DFT results

compound; symmetry; observed; method; bulk modulus B [GPa]
LiCuAl2S4; I-4; -; r2SCAN meta-GGA; 67
FeAsO3; P21/c; -; r²SCAN+U; 22
Mo3NiGe3Si; R3; -; r2SCAN meta-GGA; 189
LiSbTe2; P-3m1; -; r²SCAN+rVV10; 35
Cs4KAu3Cl2; P4mm; -; r²SCAN+rVV10; 20
Sc3HfN4; Pm-3m; -; r2SCAN meta-GGA; 234
GdSnI8O23Cl; P1; -; r²SCAN+rVV10; 33
Lu2YSiC; Cmcm; -; DFT (PBEsol); 89
Hf7Nb2N9; Fm-3m; -; DFT (PBEsol); 292
Ni5Ge2Bi; P63/mmc; -; r²SCAN+rVV10; 162
Ta3Co2Sb2; I4/mmm; -; r2SCAN meta-GGA; 50
RaPb2TeSe2; P-3m1; -; r²SCAN+rVV10; 45
ZnS; Pa-3; ZnS (phase not stated): bulk modulus = 77 GPa; r²SCAN+rVV10; 78
SiOTe; P21/c; -; r²SCAN+rVV10; 14
CrVO4-type VPO4; -; -; r2SCAN meta-GGA; 120
YTi2O4; Cmcm; -; r2SCAN meta-GGA; 195
Pb5Cd3S8; R-3m; -; r²SCAN+rVV10; 68
ZrZn2Al; P4/mmm; -; DFT (PBEsol); 112
SbAs3O6; P212121; -; r²SCAN+rVV10; 28
NbPd3Te; Pmmm; -; r2SCAN meta-GGA; 48
AlGe14Si; R3m; -; r2SCAN meta-GGA; 70
ReOs2Ir; Cmcm; -; r2SCAN meta-GGA; 415
MnScHf3N5; P3m1; -; r2SCAN meta-GGA; 221
TlAgI2; I4/mcm; -; r2SCAN meta-GGA; 21
NiPt2AgAu; Cmmm; -; r²SCAN+rVV10; 197
zircon-type TiSiO4; -; -; r²SCAN+U; 246
BaMg4Te5; P213; -; r²SCAN+rVV10; 31
KMn5Ge3; Cmcm; -; r2SCAN meta-GGA; 53
PtCuAu6; Fm-3m; -; r2SCAN meta-GGA; 167
Mn2Rh2Sb; P4/nmm; -; r2SCAN meta-GGA; 120
Na2NbSbO6; R-3; -; r2SCAN meta-GGA; 87
Tl2ReTc3O16; P-1; -; r²SCAN+rVV10; 19